Computed values

We ran LAK on r²SCAN geometries on an O atom (bonded to 1 Ga and 3 Zn; 3.41 Å from the defect) at interstitial H (charge -1; as a hydroxyl; nearest metals Zn at 2.5 Å, Zn at 2.5 Å, Ga at 2.7 Å, In at 2.9 Å and Ga at 3.0 Å) in amorphous InGaZnO4 (a-InGaZnO4) (remark: such values missed their lab check; a learned potential made the glass; it may ionize in a larger cell; metals trap two of the electrons, and in HSE06 such forms are almost never as stable as charge +1) and found that its quadrupole coupling C_Q of ¹⁷O is -1.97 MHz. We ran r²SCAN ΔSCF on HSE06 geometries on an O atom (bonded to 1 Si at 1.62 Å and 2 Hf at 2.13 to 2.32 Å; 2.4 Å from the defect's centre; 1.0 Å into the amorphous HfO2 from the interface) at an O vacancy (charge 0; 2.7 Å into the amorphous HfO2 from the interface) in a stack of amorphous HfO2 on amorphous SiO2 (remark: atoms' shifts narrowly missed their lab check; one small model of the interface) and found that its core-level O 1s binding-energy shift (relative to the same atom without the defect) is -0.06 eV. We ran DD-r²SCAN on Cu_Al in rhombohedral perovskite lanthanum aluminate (global-minimum configuration found for each charge state) (remark: not checked against measurements) and found that its transition level above valence band (-1/-2) is 5.10 eV. We ran PBE0-D3(BJ)//ωB97X-D3(BJ) on gaseous RuI4 (name: ruthenium tetraiodide) (remark: not checked against measurements; a ground state's spin is unsure) and found that its adiabatic electron affinity is 3.70 eV. We ran r²SCAN+rVV10 on octafluorocyclobutane adsorbed on amorphous HfO2 with 6.7 OH per nm² (associative (non-dissociative) adsorption at 0.84 nm⁻²) (remark: not checked against measurements; one small patch, and a learned potential made the glass) and found that its adsorption energy (negative if bound) is -0.67 eV. We ran CCSD(T)//ωB97X-D3(BJ) on the gas-phase dissociative electron attachment e⁻ + MoO2FCl → MoO2Cl + F⁻ (remark: not checked against measurements; some of this molecule's thresholds have a large triples correction) and found that its thermochemical threshold energy at 0 K is 2.20 eV. When B_Ge in zincblende Si0.5Ge0.5 (F-43m) (ordered alloy, -1 charge state, Td symmetry) is calculated with RPBE at r²SCAN's lattice, the mean distance from B to 4 Si neighbours (for the defect's B, 64-site cell, one k-point) is 2.088 Å. When C (carbon) (Fd-3m) (under equibiaxial tensile strain in the (100) plane, relaxed along the normal) is calculated with DFT (r2SCAN), the strain normal to the plane (at 12% biaxial strain) is -2.4 %, the strain normal to the plane (at 14% biaxial strain) is -2.7 %, the strain normal to the plane (at 16% biaxial strain) is -3.1 %, the strain normal to the plane (at 18% biaxial strain) is -3.4 %, the strain normal to the plane (at 20% biaxial strain) is -3.9 % and the strain normal to the plane (at 22% biaxial strain) is -4.5 %. When SiH2OCH(CH2N(CH3)2)(CH3) adsorbed on Si-terminated NiSi2(111) is calculated with optB88-vdW//rev-vdW-DF2 (remark: the same calculation in rev-vdW-DF2 missed its lab check), the formation energy (against CH4(g), NH3(g), H2O(g), SiH4(g) and H2(g)) is 2.16 eV. We ran PBEsol on rescaled r²SCAN geometries on a freestanding 0.37-nm-thick (10-10)-oriented thin film of NbSi2 (niobium disilicide) (P6222) (5 atomic layers, symmetric Si termination, as-cut d12 = 0.66 Å to the subsurface Si layer, T = 300 K, I ∥ [1-210]) (remark: not checked against measurements) and found that its ballistic conductance per width (Fermi level shifted by -0.2 eV) is 3.00 G₀/nm, its ballistic conductance per width (Fermi level shifted by -0.1 eV) is 2.97 G₀/nm, its ballistic conductance per width (Fermi level shifted by +0.1 eV) is 3.37 G₀/nm and its ballistic conductance per width (Fermi level shifted by +0.2 eV) is 3.09 G₀/nm. We ran HSE06+rVV10 on r²SCAN+rVV10 geometries on Nb single atom on freestanding graphene with a one-hexagon pore whose 6 edge atoms are singly passivated by H (remark: the same calculation in r2SCAN+rVV10 missed its lab check; the highest hop lies on one face, not in the crossing) and found that its energy relative to the free atom (at the transition state for passing through) is -0.71 eV and its energy relative to an adatom on the pristine sheet (at the transition state for passing through) is 0.49 eV. When the conversion of H2O2 + Si(OH)3(OSi(OH)3) to Si(OH)3(OOH) + Si(OH)4 in water (un-ionized molecules at 1 M in pure water, without explicit solvation) is calculated with ωB97M-V/C-PCM//B3LYP-D4 (remark: checked against only a few measurements), the Gibbs energy of reaction at 25 °C is 23.8 kJ/mol. We ran LC-ωPBE on a Ge dangling bond (backed by three Ge) near the interface of Al2O3 on Ge(001) (0.7 Å into the Ge from interface 1, the upper (001) face of Ge against Al2O3, total charge 0, reaction: among the atoms of Ge• + HF, a step that breaks Ge-Ge and O-H and forms Ge-H and Ge-O) (remark: one path at one site in one model; a more direct path may be much lower; not checked against measurements) and found that its forward barrier is 1.76 eV and its reverse barrier is 0.10 eV. We ran ωB97X-D3(BJ) on gaseous CdMe2 (name: dimethylcadmium) and found that its Cd-C distance (center to ligand) is 2.112 Å and its C-Cd-C angle is 180 degrees. We ran ωB97M-V//ωB97X-D3(BJ) on the gas-phase dissociation MoO2Cl2(py) → MoO2Cl(py) + Cl (py: pyridine) (remark: not checked against measurements) and found that its bond dissociation energy at 0 K is 3.16 eV. When the ligand transfer O* + CCl4 → O-CCl3* + Cl*, which hands Cl to a top In atom (originally bonded to 5 O) on bare bixbyite-type In2O3(111) (surface area of 1.78 nm² per cell) is calculated with rev-vdW-DF2//r²SCAN+rVV10 (remark: not checked against measurements; the ligand ends on another atom), the reaction energy (from the separated reactants to the product) is -2.59 eV. When Ru_i in RuAl (ruthenium aluminide) (Pm-3m) (two Ru atoms sharing one Ru site, pair axis roughly ∥ ⟨010⟩) is calculated with PBEsol + dilute-defect thermodynamics with r²SCAN vibrations (remark: not checked against measurements; uses lower magnetic states in which it wasn't relaxed), the log10 of the equilibrium concentration per lattice site at 400 °C (stoichiometric crystal) is -38.9, the log10 of the equilibrium concentration per lattice site at 400 °C (0.2 at.% excess Al) is -41.5 and the log10 of the equilibrium concentration per lattice site at 400 °C (0.2 at.% excess Ru) is -36.2. When ZB Ga0.75Sc0.25N containing 16.7% yttrium (cation basis) (fully relaxed, single Ga28Sc12Y8N48 SQS) is calculated with r²SCAN+rVV10, the effective coordination number of N is 3.8 and the mean bond length of N is 2.023 Å. We ran DFT-PBEsol on wurtzite-type GaN with calcium substituted on 8.33% and zirconium on 8.33% of the cation sites (film orientation (0001), -2% biaxial strain, Ga40Ca4Zr4N48 simulation cell, one quasi-random structure) (remark: not checked against measurements) and found that its lattice constant a is 3.204 Å and its lattice constant c is 5.310 Å. When O at the Σ5 (210)[001] symmetric tilt grain boundary in fcc Cu (one solute atom per 0.86 nm²) is calculated with RPBE (remark: only its sign in r2SCAN was checked against measurements), the Rice-Wang change in the work of separation per solute atom (negative if embrittling) (solute left where the cleavage finds it) is -0.96 eV. When Heusler SnNi2Li (r2SCAN-relaxed structure) is calculated with r²SCAN + Boltzmann transport with a constant relaxation time (remark: this method missed its lab check on Hall coefficients for a constant mean free path; the lattice has imaginary phonons at 295 K in one or more functionals), the ordinary weak-field Hall coefficient at 295 K (negative if electron-like) is 0.385 ×10⁻¹⁰ m³/C. We ran LAK on r²SCAN geometries on GaN (P63mc) with Si on 2.78% of the N sites (1.2×10²¹ cm⁻³) (periodic array of neutral dopants, at the undoped r2SCAN lattice, no spin-orbit coupling) (remark: not checked against measurements; the valence band edge is ill-defined) and found that its calculated mean energy of the lowest minority-spin impurity band in the gap (above the valence band edge) is 0.80 eV, its calculated bottom of the lowest minority-spin impurity band in the gap (above the valence band edge) is 0.60 eV, its calculated top of the lowest minority-spin impurity band in the gap (above the valence band edge) is 1.42 eV, its filling of the lowest minority-spin impurity band in the gap is 94 %, its share on Si of the lowest minority-spin impurity band in the gap is 23 % and its share on Si's neighbors of the lowest minority-spin impurity band in the gap is 29 %. We ran DFT (r2SCAN) on HfO2:Sr (Pca2₁, 6.25% cation-site substitution, 3.12% of O sites vacant for charge balance) (film orientation (111), 0% biaxial strain, Hf30Sr2O62 simulation cell, one quasi-random structure) (remark: not checked against measurements) and found that its lattice constant a is 5.272 Å, its lattice constant b is 5.036 Å and its lattice constant c is 5.112 Å. When gaseous WCp2H2⁺ (doublet, cation of: bis(cyclopentadienyl)dihydridotungsten) is calculated with ωB97X-D3(BJ), the shortest W-C distance (center to ligand) is 2.306 Å, the longest W-C distance (center to ligand) is 2.319 Å, the W-H distance (center to ligand) is 1.687 Å, the Cp-W-Cp angle is 150 degrees, the Cp-W-H angle is 102 degrees and the H-W-H angle is 70 degrees. When vanadium replacing Si in beta-silicon nitride (-1 charge state with 2 unpaired e⁻) is calculated with DFT (r2SCAN), the displacement of V from the lattice site is 0.14 Å. We ran DD-RSH-CAM on Ta_i in InP (indium phosphide) (remark: a lower state may be missing; spin-orbit coupling matters here, and is left out; less sure for a partly filled d or f shell; a charge may not be stable; an unsure finite-size correction; this method missed its lab check) and found that its transition level above valence band (+5/+4) is 0.24 eV and its transition level below conduction band (+5/+4) is 1.21 eV. We ran DD-PBE0 on HSE06 geometries on Fe_Si in Si (silicon) (charge +1, spin 3/2, about Cs symmetry, nucleus: Si with 4 Si at 2.36 to 2.38 Å, 3.8 Å from the atom with the most spin, mean of 2 alike) (remark: not fully relaxed; may be spin-contaminated; not a gapped ground state in this method; sensitive to the k-mesh) and found that its net spin on the atom (in its Voronoi cell) is -0.001 electrons. When BuPO3H2 adsorbed on amorphous SiO2 with 4.1 F per nm² (associative (non-dissociative) adsorption at 0.69 nm⁻²) is calculated with r²SCAN+rVV10 (remark: one small patch, and a learned potential made the glass; the surface is metastable, as it has a lower form), the net Bader charge on the adsorbate is 0.02 e and the vacuum level shift on adsorption is -0.77 eV. When an antiparallel bilayer of CdBr2 on InSe with its upper layer shifted 5/6 of the cell's long diagonal from AbbA AcB stacking (sites lettered from the bottom, anions in capitals, strained to a common lattice, AbbA BaC is at 1/3) is calculated with r²SCAN+rVV10 (remark: not checked against measurements), the energy relative to AbbA BaC stacking is 46.63 meV per unit cell, the interlayer spacing between the facing atomic planes is 3.587 Å and the electrostatic potential step (vacuum above minus below) is 38.2 mV. We ran DFT (r2SCAN) on polar orthorhombic (Pca21) Hf0.5Zr0.5O2 with Ce on 6.25% of the cation sites ((111) film at -3% biaxial strain, one quasi-random Hf15Zr15Ce2O64 cell, single domain, axis 1 the long one and 3 along the polarization as counted from fluorite) (remark: not checked against measurements) and found that its elastic constant C11 is 421 GPa, its elastic constant C22 is 417 GPa, its elastic constant C33 is 401 GPa, its elastic constant C23 is 146 GPa, its elastic constant C13 is 142 GPa and its elastic constant C12 is 179 GPa. We ran DFT (r2SCAN) on a Zn atom (bonded to 4 O; 3.39 Å from the defect) at an O vacancy (charge 0; the missing O was bonded to 3 Ga; nearest metals Ga at 1.5 Å, Ga at 1.7 Å, Ga at 2.6 Å, Ga at 3.4 Å and Zn at 3.4 Å) in amorphous indium gallium zinc oxide with an atomic ratio of In:Ga:Zn = 1:2:1 (remark: not checked against measurements; a learned potential made the glass; with the core hole its sign may differ) and found that its initial-state Zn 1s binding-energy shift (relative to its element's mean in the defect-free film) is 0.01 eV and its initial-state Zn 1s binding-energy shift (relative to the same atom without the defect) is -0.07 eV. We ran ωB97M-V//ωB97X-D3(BJ) on the gas-phase dissociation CuH(hfac)⁺ (rearranged) → Cu(hfac) + H⁺ (hfac: hexafluoroacetylacetonato) (remark: not checked against measurements) and found that its dissociation energy at 0 K is 8.01 eV.